formula; space group; case; functional; remark; result
InRhPdZn; F-43m; in the CdRhPdZn lattice; r2SCAN+rVV10; -; "D(E) averaged from about 0.2 eV below to about 0.2 eV above EF 0.458 states/eV per atom; average vF 5.656 10⁵ m/s"
Re5Ga; Cmmm; -; DFT-LDA; -; D(E) averaged from about 0.2 eV below to about 0.2 eV above EF 0.958 states/eV per atom
LuPdCuSn; F-43m; -; r2SCAN+SOC; -; "D(E) averaged from about 0.2 eV below to about 0.2 eV above EF 0.305 states/eV per atom; average vF 6.761 10⁵ m/s"
Ti3Sn; Pm-3m; -0.8% isotropic strain within the (001) plane; WC; -; "D(E) averaged from about 0.2 eV below to about 0.2 eV above EF 1.455 states/eV per atom; average vF 2.014 10⁵ m/s; E(ε) − E(0) 0.335 meV atom⁻¹; ⟨σ∥⟩ (tension positive) -0.338 GPa"
IrIn6; P4/mmm; -3% biaxial strain in the (110) plane; HSE06 hybrid DFT; -; "D(E) averaged from about 0.2 eV below to about 0.2 eV above EF 0.413 states/eV per atom; ⟨σ∥⟩ (tension positive) -3.178 GPa"
HfRu2Si2; I4/mmm; in the HfNi2Si2 lattice; r2SCAN meta-GGA; -; "D(E) averaged from about 0.2 eV below to about 0.2 eV above EF 0.586 states/eV per atom; isotropically averaged Drude plasma energy 6.221 eV; ωp (basal plane) 5.696 eV; unscreened plasma frequency along c 7.158 eV; direction-averaged ρλ 7.947 10⁻¹⁶ Ω m²; ρ0λ within the basal plane 8.771 10⁻¹⁶ Ω m²"
MgCu2SbS4; I-42m; -; DFT (PBEsol); -; "D(E) averaged from about 0.2 eV below to about 0.2 eV above EF 0.413 states/eV per atom; G_VRH 9.90 GPa; Hill-averaged Young's modulus 28.36 GPa; second-order elastic constant C11 85.02 GPa; second-order elastic constant C12 62.54 GPa; second-order elastic constant C13 60.88 GPa"
LaNiAs; I41md; -; HSE06 hybrid DFT; -; "D(E) averaged from about 0.2 eV below to about 0.2 eV above EF 0.245 states/eV per atom; G_VRH 48.71 GPa; Hill-averaged Young's modulus 126.3 GPa; second-order elastic constant C11 180.3 GPa; second-order elastic constant C12 58.15 GPa; second-order elastic constant C13 66.02 GPa"
Ti5Zr; P-62m; on the lattice of Ti5Ta; optB88-vdW; -; D(E) averaged from about 0.2 eV below to about 0.2 eV above EF 1.156 states/eV per atom
Pd3Cu5; Cmmm; uniaxial strain ∥ [001]: +2.4%; r2SCAN+SOC; -; D(E) averaged from about 0.2 eV below to about 0.2 eV above EF 0.354 states/eV per atom
CsVTe3; C2221; in the CsVSe3 lattice; rev-vdW-DF2; -; D(E) averaged from about 0.2 eV below to about 0.2 eV above EF 0.285 states/eV per atom
MnPt5; Cmmm; -; MVS; -; "D(E) averaged from about 0.2 eV below to about 0.2 eV above EF 0.533 states/eV per atom; degree of spin polarisation around EF 6.98 %; maximum local spin moment 4.124 Bohr magnetons"
SrTiPd2Al; I-4m2; in the SrScPd2Al lattice; MS1; -; D(E) averaged from about 0.2 eV below to about 0.2 eV above EF 1.147 states/eV per atom
Ga2At3; I41/amd; +1.5% isotropic strain within the (110) plane; HSE06 hybrid DFT; doubtful; D(E) averaged from about 0.2 eV below to about 0.2 eV above EF 0.102 states/eV per atom
Y3As2Bi; P-3m1; -; LDA+U; -; D(E) averaged from about 0.2 eV below to about 0.2 eV above EF 0.242 states/eV per atom
Ba2ZnAgN; P4/mmm; -; DFT (PBEsol); -; "D(E) averaged from about 0.2 eV below to about 0.2 eV above EF 0.608 states/eV per atom; G_VRH 23.40 GPa; Hill-averaged Young's modulus 60.02 GPa; second-order elastic constant C11 84.76 GPa; second-order elastic constant C12 21.79 GPa; second-order elastic constant C13 27.10 GPa"
Ca3CuSn2; P4/mmm; -; WC; -; D(E) averaged from about 0.2 eV below to about 0.2 eV above EF 0.476 states/eV per atom
V2NbSi2; P4/mbm; in the Ti2NbSi2 lattice; r2SCAN+SOC; -; D(E) averaged from about 0.2 eV below to about 0.2 eV above EF 0.741 states/eV per atom
MoTaS2Se2; P-6m2; -; DFT-LDA; -; D(E) averaged from about 0.2 eV below to about 0.2 eV above EF 0.508 states/eV per atom
PdAu2In4; R-3m; -; HSE06 hybrid DFT; -; D(E) averaged from about 0.2 eV below to about 0.2 eV above EF 0.365 states/eV per atom
Zr3CoZn2; P4/mmm; -; PBEsol+SOC; "not the ground state; doubtful"; D(E) averaged from about 0.2 eV below to about 0.2 eV above EF 0.642 states/eV per atom
LaIrSb; P63/mmc; in the LaNiSb lattice; r2SCAN+rVV10; -; D(E) averaged from about 0.2 eV below to about 0.2 eV above EF 0.917 states/eV per atom
Sc3SnO; Pm-3m; -; SCAN; -; D(E) averaged from about 0.2 eV below to about 0.2 eV above EF 0.955 states/eV per atom
Ti4PtAg; P4/mmm; -; DFT-LDA; -; D(E) averaged from about 0.2 eV below to about 0.2 eV above EF 0.620 states/eV per atom
Nb2Ti3Mn; R-3m; -; r2SCAN+rVV10; -; D(E) averaged from about 0.2 eV below to about 0.2 eV above EF 0.759 states/eV per atom
Mg2Hf2AsP3; Pm; at 1.5 GPa; MN12-L; -; D(E) averaged from about 0.2 eV below to about 0.2 eV above EF 0.113 states/eV per atom
IrWO5; Amm2; -; optB88-vdW; -; D(E) averaged from about 0.2 eV below to about 0.2 eV above EF 0.246 states/eV per atom
Ta3Nb4; I4/mmm; +1.5% biaxial strain in (110), no Poisson relaxation; HSE06 hybrid DFT; -; "D(E) averaged from about 0.2 eV below to about 0.2 eV above EF 1.190 states/eV per atom; E(ε) − E(0) 9.791 meV atom⁻¹; ⟨σ∥⟩ (tension positive) 5.634 GPa"
δ-WN; P-6m2; +2% biaxial strain in the (10-10) plane; HSE06 hybrid DFT; -; "D(E) averaged from about 0.2 eV below to about 0.2 eV above EF 0.451 states/eV per atom; average vF 8.121 10⁵ m/s; E(ε) − E(0) 20.97 meV atom⁻¹; ⟨σ∥⟩ (tension positive) 15.94 GPa"
TaZrCN; R3m; -; LDA (VWN); -; "D(E) averaged from about 0.2 eV below to about 0.2 eV above EF 0.306 states/eV per atom; average vF 7.321 10⁵ m/s"
Mo2AlRh; P4/mmm; -; BEEF-vdW; -; "D(E) averaged from about 0.2 eV below to about 0.2 eV above EF 0.633 states/eV per atom; average vF 3.298 10⁵ m/s"
Sn2InN; R3m; -; MS-B86bl; -; "D(E) averaged from about 0.2 eV below to about 0.2 eV above EF 0.370 states/eV per atom; average vF 8.561 10⁵ m/s"